r2SCAN ΔSCF on r2SCAN+rVV10 geometries predicts that an N atom (in F2N; bonded to 2 F, and to Ge of the surface) of reacted NF3 (split into F2N (on Ge) and F (on Ge)) on (2×1)-reconstructed Ge(100) surface with one Ge–OH and one Ge–H per dimer, all Ge–OH on the same side of the row (θ = 0.78 nm⁻²) (remark: not checked against measurements; other products may be lower) has a N 1s XPS shift due to initial-state effects, relative to N with 3 bonded F neighbors in NF3 vapor of -3.52 eV.
PBEsol ΔSCF on HSE06 geometries gives an N atom (bonded to 1 H at 1.01 Å and 2 Si at 1.71 to 1.75 Å; 5.1 Å from the defect's centre; 2.9 Å into the amorphous Si3N4 from the other interface) at an N vacancy (charge 0; spin moment 1 μB; 5.8 Å into the amorphous Si3N4 from the interface) in a stack of SiO2 on Si3N4 (remark: atoms' shifts narrowly missed their lab check; one small model of the interface; atoms move off their sites; a lower structure may be missing) a N 1s ΔBE (initial-state part, ref. mean BE inside a-Si3N4 without the defect) of 0.01 eV and a screening contribution to the N 1s binding-energy shift with respect to the average inside the a-Si3N4 without the defect of 0.41 eV.